Simulation summary

| formula | symmetry | case | method | remark | result |
|---|---|---|---|---|---|
| Co | P6<sub>3</sub>/mmc | (0001) cleavage through a layer of substitutional Y on Co sites, 4.78 Y atoms/nm² (1 per 4 primitive surface cells), charge-neutral supercell, cleaved between atomic layers 1.98 Å apart | RPBE on rescaled PBEsol geometries | the same calculation in PBEsol missed its lab check | change in relaxed work of separation per Y atom (bulk-to-surface segregation energy, negative if embrittling) -2.76 eV; change in relaxed work of separation ΔW<sub>sep</sub>/W<sub>sep</sub>,0 relative to the pure crystal -53.1 % |
| isolated slab with 5 metal-atom layers built from bulk ferroelectric Pca21 Hf<sub>0.5</sub>Zr<sub>0.5</sub>O<sub>2</sub> in the (111) orientation | - | polar axis c, Hf and Zr in alternate planes, with 1 × (3 O replaced by 2 N) on each face per 45 Å² cell | r²SCAN+rVV10 | not checked against measurements | average nearest-neighbour bond length in cation plane 1 starting from the polarisation's positive face 2.090 Å; average nearest-neighbour bond length in cation plane 2 starting from the polarisation's positive face 2.153 Å; average nearest-neighbour bond length in cation plane 3 starting from the polarisation's positive face 2.125 Å; average nearest-neighbour bond length in cation plane 4 starting from the polarisation's positive face 2.152 Å; average nearest-neighbour bond length in cation plane 5 starting from the polarisation's positive face 2.119 Å |
| EtOH adsorbed on bare monoclinic WO3(001) | - | 0.92 intact molecules per nm² | ωB97M-V//r²SCAN+rVV10 | - | adsorption energy E<sub>ads</sub> (negative = exothermic) -1.43 eV |
| bare W(110) | - | reaction Hf(NMe2)4 → Hf(NMe2)3* + NMe2* (Hf(NMe2)4 = tetrakis(dimethylamido)hafnium) at a full inhibitor layer of methoxytrimethylsilane (bound by SiMe3(OMe) → SiC4H11O* + ½ H2; 2.7 per nm²), 1.48 nm² cell, gas at 10 Pa | transition-state theory on optB88-vdW//r²SCAN+rVV10 | not checked against measurements; the inhibitors move aside, over an unknown barrier; with estimated vibrations | log10 of the rate constant from the adsorbed state in s⁻¹ at 250 °C -13.7 |
| polar orthorhombic (Pca21) Hf0.5Zr0.5O2 with Sc on 12.5% of the cation sites and compensating vacancies on 3.12% of the O sites | - | (001) film at 0% biaxial strain, one quasi-random Hf14Zr14Sc4O62 cell, single domain, axis 1 the long one and 3 along the polarization as counted from fluorite | r²SCAN | not checked against measurements; functionals disagree widely | e<sub>33</sub> -0.57 C/m² |
| sinoite (Si<sub>2</sub>N<sub>2</sub>O) | - | interstitial Ga diffusion, path: the lowest for long-range travel along one line, charge +1 | r²SCAN | not checked against measurements | E<sub>mig</sub> 0.58 eV; activation volume for migration (positive when the barrier increases with pressure) 1.7 Å3; strain derivative of the migration barrier for biaxial strain in the (001) plane (tensile positive) -34 meV/%; dE_m/dε (uniaxial stress ∥ [100], tensile ε > 0) 16 meV/% |
| gas-phase reaction Mo(NMe2)5 → Mo(NMe2)4 + NMe2 | - | - | ωB97M(2)//PBE0-D3(BJ) | not checked against measurements | BDE at 298 K 140.0 kJ/mol |
| gas-phase reaction GaMe2(NHiPr) → GaMe2 + NHiPr | - | - | a collision-limit estimate on r²SCAN-D4//PBE0-D3(BJ) | not checked against measurements | log10 of the upper limit to the high-pressure-limit rate constant (s⁻¹) at 200 °C -17.9; log10 of the upper limit to the high-pressure-limit rate constant (s⁻¹) at 300 °C -11.3; log10 of the upper limit to the high-pressure-limit rate constant (s⁻¹) at 400 °C -6.6 |
| dissociation of adsorbed cyclo[C(CH<sub>3</sub>)CH<sub>2</sub>CH<sub>2</sub>CH<sub>2</sub>CH] into cyclo[C(CH<sub>3</sub>)CH<sub>2</sub>CH<sub>2</sub>CHCH]* and H* on Ir(211) | - | - | rev-vdW-DF2 | - | TS C···H distance (bond cleavage) 1.46 Å; ν‡ (magnitude of the imaginary frequency, fixed slab) 715 cm-1; net QTAIM charge on the adsorbate in the transition state 0.03 e; ΔE<sub>ZPE</sub>‡ for the forward reaction -0.10 eV |
| reaction ReO<sub>2</sub>F(g) + e⁻ → ReO<sub>2</sub>⁺(g) + F(g) + 2e⁻ | - | - | B2GP-PLYP-D3(BJ)//ωB97X-D3(BJ) | not checked against measurements; a ground state's spin is unsure | thermochemical threshold at 0 K 15.10 eV |
| Al(CH<sub>3</sub>)<sub>2</sub>I(ads) → Al(CH<sub>3</sub>)I(ads) + CH<sub>3</sub>(ads) on Cu(111) | - | - | r²SCAN+rVV10//rev-vdW-DF2 | the same calculation in rev-vdW-DF2 missed its lab check | energy barrier for the surface reaction from the adsorbed initial state 0.60 eV; transition-state energy relative to the gas-phase reactant -1.45 eV |
| cleavage of the Si–O bond by aqueous OH⁻ in the Si(OH)<sub>3</sub>-OSiF<sub>3</sub> cluster model of SiO<sub>2</sub> | - | microsolvated by 3 extra waters, 1 mol/L etchant, associative route | ωB97M-V/SMD//B3LYP-D4 | this method missed its lab check | electronic energy change on forming the reactant complex from the isolated reactants -105.7 kJ/mol; ΔE<sub>elec</sub> of TS1 (Si–O formation, 2 H transfers) vs. separated reactants -54.7 kJ/mol; electronic energy of INT (adduct) relative to infinitely separated reactants -109.3 kJ/mol; electronic energy ΔE of the second TS (rupture of the Si–O bond) measured from the separated reactants -96.0 kJ/mol; ΔE<sub>el</sub>(separated reactants → product complex) -126.2 kJ/mol |
| Si(100)-p(2×2) (clean, buckled dimers) | - | Zr atom (bonded to 3 N and 5 C, and to Si of the surface) of intact adsorbed ZrCp(NMe2)3, coverage 0.85 × 10¹⁴ cm⁻² | r²SCAN+rVV10 | partly dissociated, with a bond stretched by over 18% | shortest Zr–N bond length 2.10 Å; largest bond length d(Zr–N) 2.47 Å; shortest Zr–C bond length 2.56 Å; largest bond length d(Zr–C) 2.60 Å; adsorbate–surface Zr–Si bond length 3.10 Å; perpendicular height above the outermost heavy atom of the adsorbate-free substrate 2.2 Å |
| gaseous Mn(CO)4 | - | - | ωB97M-V//PBE0-D3(BJ) | a ground state's spin is unsure | ground-spin-state multiplicity 2 |
| a-SiO<sub>2</sub> slab with 4.1 surface OH per nm² | - | reaction O-H* + RuO4 → O-RuO3(OH)* at a full inhibitor layer of (dimethylamino)trimethylsilane (bound by SiMe3(NMe2) + H* → SiC3H9* + C2H7N; 2.8 per nm²), 1.45 nm² surface unit cell | rev-vdW-DF2//r²SCAN+rVV10 | not checked against measurements; one patch of a glass that a learned potential made; the slab has a lower form | transition-state level, with the zero of energy at the separated reactants 1.67 eV; surface reaction barrier starting from the adsorbed state 1.86 eV; shift of the transition-state energy by the inhibitor, inhibited less uninhibited surface, each at its best site 0.96 eV; E(adsorbed products) − E(separated reactants) 1.49 eV |
| free-standing (100) film of 5 cation layers cut from body-centred tetragonal (P42/mnm) AlN | - | indices in the a, b, c = 5.3, 5.3, 3.1 Å setting, adsorbate-free | r²SCAN+rVV10 | not checked against measurements | layer-resolved ECoN averaged over both slab faces, cation layer 1 from the surface 3.4; layer-resolved ECoN averaged over both slab faces, cation layer 2 from the surface 3.9; layer-resolved ECoN averaged over both slab faces, cation layer 3 from the surface 4.0 |
| fluorinated α-Al2O3(1-102), with 8.2 terminal F and 8.2 bridging F per nm² | - | etch step *AlF3 + HF(g) → *AlF3-F + H (on 1 O) (HF splitting its H-F bond), 1.22 nm² cell | HSE06-D3(BJ)//r²SCAN+rVV10 | not checked against measurements; a higher saddle may lie on the way; a lower path may exist; a surface atom is also pulled from its site; the saddle covers only a later part of the step; the surface is metastable, as it has a lower form | E<sub>act</sub> (adsorbed reactants → TS) 2.73 eV; transition-state energy minus the sum of the isolated reactant energies 1.37 eV |
| reaction Ru(C6H6)(chd)* → Ru(cyclo[CCHCHCHCHCH])(chd)* + H* on Ru/Si-terminated CsCl-type RuSi(110) | - | chd: 1,3-cyclohexadiene | rev-vdW-DF2 | the barrier may be too low, as DFT didn't follow the whole path | TS C···H distance (bond cleavage) 1.46 Å; ν‡ (magnitude of the imaginary frequency, fixed slab) 711 cm-1; net QTAIM charge on the adsorbate in the transition state 0.19 e; ΔE<sub>ZPE</sub>‡ for the forward reaction -0.11 eV |
| the gas-phase reaction AsH2(SiMe3) → AsH2 + SiMe3 | - | - | a collision-limit estimate on r²SCAN-D4//PBE0-D3(BJ) | not checked against measurements | log10 of the upper limit to the high-pressure-limit rate constant (s⁻¹) at 200 °C -12.0; log10 of the upper limit to the high-pressure-limit rate constant (s⁻¹) at 300 °C -6.8; log10 of the upper limit to the high-pressure-limit rate constant (s⁻¹) at 400 °C -3.2 |
| GaN | - | O–Mg complex (O<sub>N</sub>–Mg<sub>Ga</sub>), charge 0, atom: Mg with 3 N at 2.01 to 2.03 Å and 1 O at 2.05 Å, part of the defect | r²SCAN ΔSCF | such values missed their lab check, which had only other elements; the frozen core may make Mg's shifts 10 to 20% too large | Mg 2p core-level binding energy shift relative to substitutional Mg on the Ga site in charge state -1 0.95 eV; Mg 2p initial-state CLS vs. Mg_Ga (q = -1) 0.87 eV; final-state contribution to the Mg 2p core-level shift relative to Mg on the Ga site in charge state -1 0.08 eV |
| P21/c ZrO<sub>2</sub> with 12.5% of the cations replaced by Te | - | 0 GPa, Zr<sub>28</sub>Te<sub>4</sub>O<sub>64</sub> quasirandom supercell, single configuration | r²SCAN+rVV10 | - | mean Born effective charge on Te atoms 5.54 e; mean Born effective charge on Zr atoms 5.37 e; mean Born effective charge on O atoms -2.69 e |
| ZnF2(110) | - | reaction Zn* + 2 F* + 2 CH4(g) → Zn vacancy + Zn(CH3)2(g) + 2 HF(g) at a top Zn atom (originally bonded to 5 F), 1.65 nm² cell | r²SCAN+rVV10 | this method missed its lab check on which materials etch | overall reaction energy per removed atom 5.83 eV |
| gas-phase reaction e + CH<sub>3</sub>OO → CH<sub>3</sub>⁺ + O<sub>2</sub> + 2e | - | parent molecule: methylperoxyl radical | B2GP-PLYP-D3(BJ)//ωB97X-D3(BJ) | not checked against measurements | thermochemical threshold at 0 K 10.92 eV |
| Al-terminated CsCl-type RuAl(100) with 7.7 O atoms per nm², deposited at random and annealed | - | mean value from 2 model surfaces, 142 Å² per periodic surface cell | r²SCAN | - | mean Al-O bond length between added atoms and substrate 1.83 Å; mean Ru-O bond length between added atoms and substrate 2.37 Å |
| otherwise H-covered Si0.75Ge0.25(001)-2×1, strained to the lattice of Si (−1.0%) | - | reaction Si2H6(g) → SiH3* + SiH3* (dissociative adsorption) at the two atoms of one dimer (bare Ge and bare Ge), 2.36 nm² cell | transition-state theory on r²SCAN+rVV10 | this method missed its lab check on barriers; one random arrangement of the alloy | log10 r (r in s⁻¹ per free site), from the gas phase at 1 Torr and 400 °C 1.4; log10 r (r in s⁻¹ per free site), from the gas phase at 1 Torr and 600 °C 1.5; log10 r (r in s⁻¹ per free site), from the gas phase at 1 Torr and 800 °C 1.6; log10 r (r in s⁻¹ per free site), from the gas phase at 1 Torr and 1000 °C 1.7; log10 of the rate constant in s⁻¹ from the adsorbed state at 400 °C 8.9; log10 of the rate constant in s⁻¹ from the adsorbed state at 600 °C 9.5 |
| cubic zinc-blende GaN with 16.7% of the cations substituted by Gd | - | 0 GPa, Ga<sub>40</sub>Gd<sub>8</sub>N<sub>48</sub> quasirandom supercell, single configuration | r²SCAN+rVV10 | - | effective coordination number (ECN) of Ga 4.0; average bond length of Ga 1.961 Å; effective coordination number (ECN) of Gd 4.0; average bond length of Gd 2.237 Å; effective coordination number (ECN) of N 3.7; average bond length of N 1.980 Å |
| gas-phase dissociative ionization e⁻ + ZnMe2(NH3) → ZnMe(NH3) + CH3⁺ + 2 e⁻ | - | - | ωB97M-V//ωB97X-D3(BJ) | not checked against measurements | thermochemical threshold at 0 K 12.95 eV |
| polar Pca2₁ HfO<sub>2</sub> containing Dy on 18.8% of cation sites together with compensating O-site vacancies on 4.69% of O sites | - | 0 GPa, Hf<sub>26</sub>Dy<sub>6</sub>O<sub>61</sub> quasirandom supercell, single configuration | HSE06 | not checked against measurements; the polar phase is strongly distorted | unit-cell parameter a 5.229 Å; b-axis lattice constant 5.116 Å; c 5.139 Å |
| gas-phase oxidative addition IrCp + SiH4 → IrH(SiH3)Cp | - | - | collision theory for hard spheres 5 Å across | not checked against measurements; no saddle was found, and the real rate may be far lower; needs a change of spin, so may be far slower; may be far slower at low pressure | log10 of the upper-bound rate coefficient in cm³/(molecule·s) at the high-pressure limit (HPL) for the singlet route at 100 °C -9.4; log10 of the upper-bound rate coefficient in cm³/(molecule·s) at the high-pressure limit (HPL) for the singlet route at 200 °C -9.3; log10 of the upper-bound rate coefficient in cm³/(molecule·s) at the high-pressure limit (HPL) for the singlet route at 300 °C -9.3; log10 of the upper-bound rate coefficient in cm³/(molecule·s) at the high-pressure limit (HPL) for the singlet route at 400 °C -9.3 |
| electron-impact fragmentation of CFI<sub>3</sub> gas into the cation CI<sub>3</sub>⁺ and the atomic anion F⁻ | - | - | CCSD(T)//ωB97X-D3(BJ) | not checked against measurements | thermochemical threshold at 0 K 8.27 eV |
| ferroelectric Pca2_1 Hf<sub>0.5</sub>Zr<sub>0.5</sub>O<sub>2</sub>(001) film sandwiched between Mo(110) electrodes under short-circuit conditions | - | 8 cation planes thick, ordered alloy, bcc Mo strained to fit the film, abrupt single-domain model, polarization counted from cubic fluorite, with Y in place of all the outermost cations and 1/2 O removed for each outermost cation at its top interface | PBEsol on r²SCAN+rVV10 geometries | not checked against measurements; such voltages were far off in lab checks, mostly with the wrong sign | built-in bias V<sub>bi</sub> (TE minus BE electron barrier, D = 0) 0.71 V |
| InGaZnO<sub>4</sub> in the amorphous phase | - | Zn atom (bonded to 6 O; to 5 O without the defect; 3.12 Å from the defect) at an O vacancy holding one H (charge -1; as H on metal; the missing O was bonded to 1 In, 1 Ga and 2 Zn; nearest metals Zn at 1.9 Å, Zn at 2.1 Å, In at 2.7 Å, Ga at 2.7 Å and Zn at 3.1 Å) | HSE06 on r²SCAN geometries | such values missed their lab check; a learned potential made the glass; metals trap two of the electrons, and in HSE06 such forms are almost never as stable as charge +1 | ⁶⁷Zn C_Q -11.7 MHz |